Calculated properties

ScAlTa2O8 in Cmmm was studied in r2SCAN+rVV10, where its harmonic mean of the directional hole effective masses equals 1.923 mₑ.
RbPS2 in Cc was studied in optPBE-vdW (remark: doubtful), where its harmonic mean of the directional hole effective masses equals 1.722 mₑ.
Within r2SCAN+D4, ordered Mg0.5Cd0.25Zn0.25Te in I-4 is found to have a harmonic mean of the directional hole effective masses of 0.348 mₑ.
Within rev-vdW-DF2, InGa2S2Se in Cm is found to have a harmonic mean of the directional hole effective masses of 0.673 mₑ.
CaMg2WO6 in R3 was studied in DFT-HSE06, where its harmonic mean of the directional hole effective masses equals 2.794 mₑ.
ordered AlAs0.8Sb0.2 in I-4m2 was studied in DFT-HSE06 (remark: doubtful), where its harmonic mean of the directional hole effective masses equals 0.273 mₑ.
Within DFT-r2SCAN, K3MgCdBiO6 in C2 (remark: doubtful) is found to have a harmonic mean of the directional hole effective masses of 2.067 mₑ.
NaBiSeTe in R3m was studied in WC (remark: doubtful), where its harmonic mean of the directional hole effective masses equals 0.549 mₑ.
Within TASK, Al3N2P in Imm2 is found to have a harmonic mean of the directional hole effective masses of 0.308 mₑ.
Within DFT-r2SCAN, RbIn2TlSe4 in P-6m2 is found to have a harmonic mean of the directional hole effective masses of 0.790 mₑ.
Within DFT-HSE06, CuAgCdGeS2Te2 in C2 (remark: doubtful) is found to have a harmonic mean of the directional hole effective masses of 0.476 mₑ.
ordered CaSi1.5Ge0.5O5 in P-1 was studied in DFT-r2SCAN (remark: doubtful), where its harmonic mean of the directional hole effective masses equals 2.678 mₑ.
Within DFT-PBEsol, SrSnHgO2I2 in Cm is found to have a harmonic mean of the directional hole effective masses of 0.877 mₑ, a Hill-averaged shear modulus G_H of 16.82 GPa, a VRH-averaged elastic modulus E of 43.61 GPa, a Poisson's ratio (Voigt–Reuss–Hill average) of 0.296 and a polycrystalline longitudinal elastic wave velocity v_l of 2.953 km/s.
Within DFT-r2SCAN, CsAlSe3 in Cc is found to have a harmonic mean of the directional hole effective masses of 1.539 mₑ.
Cu2CdSiS2TeSe in P1 was studied in HLE17, where its harmonic mean of the directional hole effective masses equals 0.950 mₑ.
CsAgS in P63/mmc was studied in vdW-DF3-opt2, where its harmonic mean of the directional hole effective masses equals 0.188 mₑ.
Within DFT-r2SCAN, MgAg2SnSe4 in I-42m is found to have a harmonic mean of the directional hole effective masses of 0.240 mₑ.
LaLu3Se4F4 in Imm2 was studied in DFT-PBEsol, where its harmonic mean of the directional hole effective masses equals 0.496 mₑ, its Hill-averaged shear modulus G_H equals 48.80 GPa, its VRH-averaged elastic modulus E equals 125.5 GPa, its Poisson's ratio (Voigt–Reuss–Hill average) equals 0.286 and its polycrystalline longitudinal elastic wave velocity v_l equals 4.468 km/s.
ordered ZnS0.25Se0.25Te0.5 in P-42m was studied in DFT-PBEsol, where its harmonic mean of the directional hole effective masses equals 0.208 mₑ, its Hill-averaged shear modulus G_H equals 26.91 GPa, its VRH-averaged elastic modulus E equals 70.09 GPa, its elastic tensor component C11 equals 82.72 GPa and its elastic tensor component C12 equals 47.85 GPa.
Y4S2TeSeH4 in C2/m was studied in DFT-PBEsol, where its harmonic mean of the directional hole effective masses equals 0.211 mₑ, its Hill-averaged shear modulus G_H equals 68.96 GPa, its VRH-averaged elastic modulus E equals 164.5 GPa, its Poisson's ratio (Voigt–Reuss–Hill average) equals 0.193 and its polycrystalline longitudinal elastic wave velocity v_l equals 5.766 km/s.
Within DFT-PBEsol, CsIrTe2 in P63/mmc is found to have a harmonic mean of the directional hole effective masses of 1.080 mₑ, a Hill-averaged shear modulus G_H of 26.74 GPa, a VRH-averaged elastic modulus E of 67.95 GPa, an elastic tensor component C11 of 108.0 GPa and an elastic tensor component C12 of 43.42 GPa.
Li2PdF3Cl in Amm2 was studied in DFT-r2SCAN (remark: doubtful), where its harmonic mean of the directional hole effective masses equals 1.042 mₑ.
ordered CsZnAs0.5P0.5 in C2/m was studied in DFT-PBEsol, where its harmonic mean of the directional hole effective masses equals 0.142 mₑ, its Hill-averaged shear modulus G_H equals 24.07 GPa, its VRH-averaged elastic modulus E equals 58.96 GPa, its maximum phonon frequency at Γ (simulation cell) equals 318.5 cm-1, its mixing energy relative to CsZnP and CsZnAs in the P63/mmc structure equals 1.832 meV per atom and its Poisson's ratio (Voigt–Reuss–Hill average) equals 0.225.
ordered In0.5Al1.5O3 in Cm was studied in DFT-PBEsol, where its harmonic mean of the directional hole effective masses equals 2.863 mₑ, its Hill-averaged shear modulus G_H equals 76.05 GPa, its VRH-averaged elastic modulus E equals 198.0 GPa, its Poisson's ratio (Voigt–Reuss–Hill average) equals 0.301, its polycrystalline longitudinal elastic wave velocity v_l equals 7.644 km/s and its transverse wave speed c_T in a polycrystalline solid equals 4.074 km/s.